InGaZnO4 in the amorphous phase, O atom (neighbours Ga at 1.78 Å (which has 4 O), In at 2.07 Å (6 O), In at 2.36 Å (6 O); 2.98 Å from the defect) at an O vacancy holding two H (charge 0; as two H on metals; the missing O was bonded to 2 In and 1 Zn; nearest metals In at 2.0 Å, In at 2.4 Å, Zn at 3.2 Å, Ga at 3.3 Å and Ga at 3.6 Å) / r²SCAN ΔSCF (remark: not checked against measurements; a learned potential made the glass) / ΔE_B(O 1s) with respect to the pristine-film O average -0.43 eV